At the harmonic transition-state theory on r2SCAN+rVV10//rev-vdW-DF2 level, the conversion of surface-bound CH3CH2OH to surface-bound CH3CH2O and one H adatom on Mo(110) with acac preadsorbed at an areal density of 2.3 nm⁻² (1.75 nm² cell, acac: acetylacetonate) (remark: the same calculation in rev-vdW-DF2 missed its lab check on clean surfaces' barriers; the layer has a lower arrangement that the search missed; the barrier may be too high, as the path starts above the reactants' lowest state) shows a log10 of the forward rate constant in s⁻¹ at 200 °C of 7.9, a log10 of the forward rate constant in s⁻¹ at 300 °C of 8.8, a log10 of the forward rate constant in s⁻¹ at 400 °C of 9.5 and a base-10 logarithm of the per-site reverse rate constant in s⁻¹ at 300 °C and unit coverages of -5.9.

At the harmonic transition-state theory on optB88-vdW//rev-vdW-DF2 level, the reaction Ru(cymene)(chd)* → Ru(cymene)* + chd* on Ru(0001) precovered with 7.5 O per nm² (1.59 nm² cell, chd: 1,3-cyclohexadiene, cymene: p-cymene) (remark: the same calculation in rev-vdW-DF2 missed its lab check on clean surfaces' barriers; includes a transfer of charge that depends on the cell, and is probably overstated; the path may rise further; only an estimate, as no saddle converged; may be too fast, as any rise to the separated fragments isn't counted) shows a log10 of the forward rate constant in s⁻¹ at 200 °C of 3.0, a log10 of the forward rate constant in s⁻¹ at 300 °C of 4.6 and a log10 of the forward rate constant in s⁻¹ at 400 °C of 5.8.

According to harmonic transition-state theory on RPBE//rev-vdW-DF2, the dissociation of Rh(acac)3* into Rh(acac)2* and acac* on Rh(211) with 5.6 preadsorbed O atoms per nm² (1.78 nm² cell, acac: acetylacetonate) (remark: DFT didn't follow the whole path; may be too fast, as any rise to the separated fragments isn't counted; the reactant is unbound in this method, so this means little) has a log10 of the forward rate constant in s⁻¹ at 200 °C of -1.7, a log10 of the forward rate constant in s⁻¹ at 300 °C of 1.1 and a log10 of the forward rate constant in s⁻¹ at 400 °C of 3.0.

At the harmonic transition-state theory on optB88-vdW//rev-vdW-DF2 level, the reaction Pt(MeCp)* + O* → Pt(cyclo[C(CH2)CHCHCHCH])* + OH* on Pt(111) (remark: the same calculation in rev-vdW-DF2 missed its lab check on barriers; the barrier may be too low, as DFT didn't follow the whole path) shows a log10 of the forward rate constant in s⁻¹ at 200 °C, per site at unit coverages of 2.5, a log10 of the forward rate constant in s⁻¹ at 300 °C, per site at unit coverages of 4.2 and a log10 of the forward rate constant in s⁻¹ at 400 °C, per site at unit coverages of 5.5.

At the harmonic transition-state theory on RPBE//rev-vdW-DF2 level, the reaction SiH3N(CH3)2* → N(CH3)2* + SiH3* on Si-terminated CoSi2(111) precovered with 9.0 Cl per nm² (1.12 nm² cell) (remark: the surface itself rearranges; the layer rearranges into a higher form than its reference, and a lower one may exist; may include a further rebuilding of the surface; a lower path may have been missed; no saddle, and the path may rise further; may be too fast, as any rise to the separated fragments isn't counted; the reactant is unbound in this method, so this means little) shows a log10 of the forward rate constant in s⁻¹ at 200 °C of -18.3, a log10 of the forward rate constant in s⁻¹ at 300 °C of -12.9 and a log10 of the forward rate constant in s⁻¹ at 400 °C of -9.0.

At the harmonic transition-state theory on optB88-vdW//rev-vdW-DF2 level, SiI2N(CH3)2* → SiIN(CH3)2* + I* on the Mo/Si-terminated (110) surface of tetragonal MoSi2 (remark: the same calculation in rev-vdW-DF2 missed its lab check on barriers; an adsorbate has partly split; no saddle was found on the path) shows a log10 of the forward rate constant in s⁻¹ at 200 °C of 12.8, a log10 of the forward rate constant in s⁻¹ at 300 °C of 12.9, a log10 of the forward rate constant in s⁻¹ at 400 °C of 12.7 and a base-10 logarithm of the per-site reverse rate constant in s⁻¹ at 300 °C and unit coverages of 13.1.

At the harmonic transition-state theory on RPBE//rev-vdW-DF2 level, cyclo[CH(SiI2)CHCHCHCH](ads) → cyclo[CH(SiI)CHCHCHCH](ads) + I(ads) on Si-terminated ZrSi2(021), axes ordered c < a < b (remark: the saddle is mainly another motion than the bond's breaking) shows a log10 of the forward rate constant in s⁻¹ at 200 °C of 13.0, a log10 of the forward rate constant in s⁻¹ at 300 °C of 13.0, a log10 of the forward rate constant in s⁻¹ at 400 °C of 13.0 and a base-10 logarithm of the per-site reverse rate constant in s⁻¹ at 300 °C and unit coverages of 2.4.

According to harmonic transition-state theory on rev-vdW-DF2, N2H4* → 2 NH2* on Cp-precovered Ir(211) (1.6 Cp/nm²) (slab area 1.82 × 10⁻¹⁴ cm² per cell) (remark: this method missed its lab check on clean surfaces' barriers) has a log10 of the forward rate constant in s⁻¹ at 200 °C of 12.0, a log10 of the forward rate constant in s⁻¹ at 300 °C of 12.3, a log10 of the forward rate constant in s⁻¹ at 400 °C of 12.5 and a base-10 logarithm of the per-site reverse rate constant in s⁻¹ at 300 °C and unit coverages of -10.2.

At the harmonic transition-state theory on optB88-vdW//rev-vdW-DF2 level, the reaction TiCpCl3* → TiCpCl2* + Cl* on Si-terminated C54-TiSi2(111) precovered with 3.7 N(CH3)2 per nm² (slab area 1.36 × 10⁻¹⁴ cm² per cell) (remark: the same calculation in rev-vdW-DF2 missed its lab check on clean surfaces' barriers; the layer rearranges into a higher form than its reference, and a lower one may exist; may be too fast, as any rise to the separated fragments isn't counted) shows a log10 of the forward rate constant in s⁻¹ at 200 °C of -0.5, a log10 of the forward rate constant in s⁻¹ at 300 °C of 1.8, a log10 of the forward rate constant in s⁻¹ at 400 °C of 3.5 and a base-10 logarithm of the reaction probability per incident gas molecule at 300 °C, if not blocked by the layer of -7.7.

According to harmonic transition-state theory on RPBE//rev-vdW-DF2, the reaction Ta(NH3)Cp(CO)* → Ta(NH2)Cp(CO)* + H* on N-terminated ε-TaN(10-11) (remark: the barrier may be too low, as DFT didn't follow the whole path) has a log10 of the forward rate constant in s⁻¹ at 200 °C of 3.5, a log10 of the forward rate constant in s⁻¹ at 300 °C of 5.2, a log10 of the forward rate constant in s⁻¹ at 400 °C of 6.3 and a base-10 logarithm of the per-site reverse rate constant in s⁻¹ at 300 °C and unit coverages of -11.7.

According to harmonic transition-state theory on RPBE//rev-vdW-DF2, the reaction C2H6* → C2H5* + H* on Al/Cu-terminated θ-CuAl2(101) (remark: the reactant is unbound in this method, so this means little) has a log10 of the forward rate constant in s⁻¹ at 200 °C of -6.4, a log10 of the forward rate constant in s⁻¹ at 300 °C of -3.3 and a log10 of the forward rate constant in s⁻¹ at 400 °C of -1.2.

According to harmonic transition-state theory on r2SCAN+rVV10//rev-vdW-DF2, the reaction Ti(CH3)2Cp2* + H* → Ti(CH3)2(Cp)* + CpH* on N/Ti-terminated TiN(100) (remark: the same calculation in rev-vdW-DF2 missed its lab check on barriers; only an estimate, as no saddle converged) has a log10 of the forward rate constant in s⁻¹ at 200 °C, per site at unit coverages of -4.6, a log10 of the forward rate constant in s⁻¹ at 300 °C, per site at unit coverages of -1.6, a log10 of the forward rate constant in s⁻¹ at 400 °C, per site at unit coverages of 0.6 and a base-10 logarithm of the per-site reverse rate constant in s⁻¹ at 300 °C and unit coverages of -8.0.

At the harmonic transition-state theory on optB88-vdW//rev-vdW-DF2 level, CoH(PF3)4* → Co(PF3)4* + H* on Co/Si-terminated CoSi(100) with 10.2 H per nm² already adsorbed (slab area 1.56 × 10⁻¹⁴ cm² per cell) (remark: the same calculation in rev-vdW-DF2 missed its lab check on clean surfaces' barriers; the barrier may be too high, as the path starts above the reactants' lowest state; no saddle, and the path may rise further; may be too fast, as any rise to the separated fragments isn't counted) shows a log10 of the forward rate constant in s⁻¹ at 200 °C of 7.2, a log10 of the forward rate constant in s⁻¹ at 300 °C of 8.0, a log10 of the forward rate constant in s⁻¹ at 400 °C of 8.7 and a base-10 logarithm of the reaction probability per incident gas molecule at 300 °C, if not blocked by the layer of -3.0.

According to harmonic transition-state theory on RPBE//rev-vdW-DF2, Si2H6* → 2 SiH3* over Si-terminated TaSi2(10-12) bearing 7.9 CH3O per nm² (slab area 1.53 × 10⁻¹⁴ cm² per cell) (remark: the surface itself rearranges; the layer rearranges into a lower form than its reference; an adsorbed state may be short-lived; it may split as it lands; the layer has a lower arrangement that the search missed; counts from the reactant's rearranged layer; the top may be too high, as its layer is in a higher form than the reactant's; the search may have missed a lower arrangement of the layer; may include a further rebuilding of the surface; the reactant is unbound in this method, so this means little) has a log10 of the forward rate constant in s⁻¹ at 200 °C of -23.3, a log10 of the forward rate constant in s⁻¹ at 300 °C of -17.6 and a log10 of the forward rate constant in s⁻¹ at 400 °C of -13.6.

At the harmonic transition-state theory on RPBE//rev-vdW-DF2 level, CH2CH* → CH2* + CH* on Al-terminated NiAl(100) (remark: only an estimate, as no saddle converged) shows a log10 of the forward rate constant in s⁻¹ at 200 °C of -1.8, a log10 of the forward rate constant in s⁻¹ at 300 °C of 0.8, a log10 of the forward rate constant in s⁻¹ at 400 °C of 2.6 and a base-10 logarithm of the per-site reverse rate constant in s⁻¹ at 300 °C and unit coverages of -4.6.

According to harmonic transition-state theory on rev-vdW-DF2, removal of the CH3CH(CH3)NCHCHNC(CH3)CH3 ligand from adsorbed Ni(CH3CH(CH3)NCHCHNC(CH3)CH3) on Ni(111) to form Ni* + CH3CH(CH3)NCHCHNC(CH3)CH3* (remark: this method missed its lab check on barriers; DFT didn't follow the whole path) has a log10 of the forward rate constant in s⁻¹ at 200 °C of 3.7, a log10 of the forward rate constant in s⁻¹ at 300 °C of 5.1, a log10 of the forward rate constant in s⁻¹ at 400 °C of 6.0 and a base-10 logarithm of the per-site reverse rate constant in s⁻¹ at 300 °C and unit coverages of 7.2.

At the harmonic transition-state theory on RPBE//rev-vdW-DF2 level, the reaction Si(CH3)2(N(C(CH3)(NCH(CH3)2))(CH(CH3)2))* → Si(CH3)(N(C(CH3)(NCH(CH3)2))(CH(CH3)2))* + CH3* on Co(0001) shows a log10 of the forward rate constant in s⁻¹ at 200 °C of -1.7, a log10 of the forward rate constant in s⁻¹ at 300 °C of 0.7, a log10 of the forward rate constant in s⁻¹ at 400 °C of 2.4 and a base-10 logarithm of the per-site reverse rate constant in s⁻¹ at 300 °C and unit coverages of -1.9.

According to harmonic transition-state theory on optB88-vdW//rev-vdW-DF2, Hf(NH2)Br4* dissociation to Hf(NH)Br4* + H* on the HfN(100) surface exposing both Hf and N (remark: the same calculation in rev-vdW-DF2 missed its lab check on barriers) has a log10 of the forward rate constant in s⁻¹ at 200 °C of -0.7, a log10 of the forward rate constant in s⁻¹ at 300 °C of 1.7, a log10 of the forward rate constant in s⁻¹ at 400 °C of 3.3 and a base-10 logarithm of the per-site reverse rate constant in s⁻¹ at 300 °C and unit coverages of -3.2.

At the harmonic transition-state theory on rev-vdW-DF2 level, the elementary step Mo(NH)Br4* → Mo(HBr)NBr3* on β-Mo2N(001) with Mo/N termination (remark: this method missed its lab check on barriers; no saddle was found on the path) shows a log10 of the forward rate constant in s⁻¹ at 200 °C of -2.2, a log10 of the forward rate constant in s⁻¹ at 300 °C of 0.8, a log10 of the forward rate constant in s⁻¹ at 400 °C of 3.0 and a log10(k_−1/s⁻¹), reverse step, T = 300 °C of 10.5.

According to harmonic transition-state theory on RPBE//rev-vdW-DF2, the reaction Al(CH3)3* + ZrCl4* → Al(CH3)3Cl* + ZrCl3* on Al-terminated D023-ZrAl3(110) has a log10 of the forward rate constant in s⁻¹ at 200 °C, per site at unit coverages of -3.1, a log10 of the forward rate constant in s⁻¹ at 300 °C, per site at unit coverages of -0.1, a log10 of the forward rate constant in s⁻¹ at 400 °C, per site at unit coverages of 2.0 and a base-10 logarithm of the per-site reverse rate constant in s⁻¹ at 300 °C and unit coverages of 4.6.

At the harmonic transition-state theory on r2SCAN+rVV10//rev-vdW-DF2 level, the reaction AlH(Me-amd)* → AlH* + Me-amd* on Al/Cu-terminated η2-CuAl(001) (axes b < c < a) (Me-amd: N,N'-dimethylacetamidinate) (remark: the same calculation in rev-vdW-DF2 missed its lab check on barriers) shows a log10 of the forward rate constant in s⁻¹ at 200 °C of 3.6, a log10 of the forward rate constant in s⁻¹ at 300 °C of 5.4, a log10 of the forward rate constant in s⁻¹ at 400 °C of 6.6 and a base-10 logarithm of the per-site reverse rate constant in s⁻¹ at 300 °C and unit coverages of 6.0.

At the harmonic transition-state theory on r2SCAN+rVV10//rev-vdW-DF2 level, SiF* → F* + Si* on the Si-terminated HfSi(210) surface (b < c < a setting) (remark: the same calculation in rev-vdW-DF2 missed its lab check on barriers) shows a log10 of the forward rate constant in s⁻¹ at 200 °C of 10.9, a log10 of the forward rate constant in s⁻¹ at 300 °C of 11.2, a log10 of the forward rate constant in s⁻¹ at 400 °C of 11.5 and a base-10 logarithm of the per-site reverse rate constant in s⁻¹ at 300 °C and unit coverages of 4.4.

According to harmonic transition-state theory on optB88-vdW//rev-vdW-DF2, SiHN(CH3)2* dissociation to SiN(CH3)2* + H* on the Ti5Si3(0001) surface exposing both Si and Ti (remark: the same calculation in rev-vdW-DF2 missed its lab check on barriers; the program warned about an electronic state; the barrier may be too low, as DFT didn't follow the whole path) has a log10 of the forward rate constant in s⁻¹ at 200 °C of 5.9, a log10 of the forward rate constant in s⁻¹ at 300 °C of 7.3, a log10 of the forward rate constant in s⁻¹ at 400 °C of 8.2 and a base-10 logarithm of the per-site reverse rate constant in s⁻¹ at 300 °C and unit coverages of 1.5.

At the harmonic transition-state theory on optB88-vdW//rev-vdW-DF2 level, the reaction Al(CH3)3* → Al(CH3)2* + CH3* on Al/Ir-terminated IrAl(110) precovered with 7.8 CH3 per nm² (slab area 1.02 × 10⁻¹⁴ cm² per cell) (remark: the same calculation in rev-vdW-DF2 missed its lab check on clean surfaces' barriers; an adsorbed state may be short-lived; the surface itself rearranges; the layer rearranges into a higher form than its reference, and a lower one may exist; getting through the layer probably has a higher barrier; no saddle was found on the path) shows a log10 of the forward rate constant in s⁻¹ at 200 °C of -10.6, a log10 of the forward rate constant in s⁻¹ at 300 °C of -7.0, a log10 of the forward rate constant in s⁻¹ at 400 °C of -4.5 and a base-10 logarithm of the per-site reverse rate constant in s⁻¹ at 300 °C and unit coverages of 9.5.